{"compound": "the gas-phase reaction MoHCp(CO)3 → MoHCp(CO)2 + CO", "method": "ωB97M-V//PBE0-D3(BJ) in PySCF", "remark": "this method missed its lab check; a ground state's spin is unsure", "enthalpy change for the reaction at 298 K [kJ/mol]": 204.5}
{"compound": "a 6-atom Sb cluster on Mo(110)", "system": "unreacted with the surface", "method": "DFT-PBEsol", "remark": "the same calculation in r2SCAN+rVV10 missed its lab check", "energy of the heaped or upright form less the flat-lying form [eV]": 4.19}